First-principles data

Zr4In2BO (P-3m1) by PET-OMat-S (machine-learned potential) -> lowest zone-centre optic mode frequency (negative when imaginary) 52.76 cm^-1
ZrTiCo2P2 (P-4m2) by LDA -> lowest zone-centre optic mode frequency (negative when imaginary) 174.0 cm^-1
SiGe (P3m1), at 3 GPa by GFN1-xTB (tight binding) -> lowest zone-centre optic mode frequency (negative when imaginary) 51.94 cm^-1
NiAs-type PtBi by r2SCAN -> lowest zone-centre optic mode frequency (negative when imaginary) 67.77 cm^-1
Ru2PtNi (C2/m) by MACE-MPA-0 (machine-learned potential) -> lowest zone-centre optic mode frequency (negative when imaginary) 90.81 cm^-1
As2SeTe2 (R3m) by PET-OMat-S+D3(BJ) (machine-learned potential) -> lowest zone-centre optic mode frequency (negative when imaginary) 33.69 cm^-1
HfSe (P-6m2) by r2SCAN -> lowest zone-centre optic mode frequency (negative when imaginary) 209.7 cm^-1
orthorhombic CaCl2 (Pnnm), +1% biaxial strain in the (100) plane by PBEsol -> lowest zone-centre optic mode frequency (negative when imaginary) 44.54 cm^-1, ε∞ (isotropic average) 2.879, orientationally averaged refractive index in the long-wavelength limit 1.697; vs experimental value: unstrained CaCl2 (Pnnm): refractive index = 1.52 (at 589 nm, 298 K)
SnSSe, two-dimensional (2D) nanosheet, -0.8% biaxial strain in its plane by PBE -> lowest zone-centre optic mode frequency (negative when imaginary) 127.6 cm^-1
Mg4AsI5 (P-62m) by SevenNet-l3i5 (machine-learned potential) -> lowest zone-centre optic mode frequency (negative when imaginary) -129.2 cm^-1
3R-MoSe2 (R3m), +1.5% biaxial strain in the (0001) plane, other dimensions held by rev-vdW-DF2 -> lowest zone-centre optic mode frequency (negative when imaginary) 160.5 cm^-1
HfNb7C2N6 (Pmm2) by PET-OMat-S (machine-learned potential) -> lowest zone-centre optic mode frequency (negative when imaginary) -98.21 cm^-1